Calculated properties

[PBEsol] TiSi5C6 in P3m1, neutral Si-on-C antisite (site 3 of 6), 48-atom cell: average outward relaxation of the first-neighbor shell around the defect = 0.238 Å, maximum host-atom displacement = 1.949 Å